DFT results

| Formula | System | Theory | Remark | new fluorine–silicon bond length in the product [Å] | new silicon–oxygen bond length in the product [Å] |
|---|---|---|---|---|---|
| amorphous SiO2 with 1.4 free OH per nm² | ligand transfer O* + SiF4 → O-SiF3* + F*, which hands F to a top Si atom (originally bonded to 4 O), 1.45 nm² cell | r²SCAN+rVV10 | one patch of a glass that a learned potential made; the site is in a strained three-membered ring; the surface is metastable, as it has a lower form | 1.60 | 1.60 |